First-principles data

Task: estimate the DFT-HSE06 result for rutile-type WO$_2$ (-1% (100) biaxial strain).
Answer: calculated E$_g$ 0.0 eV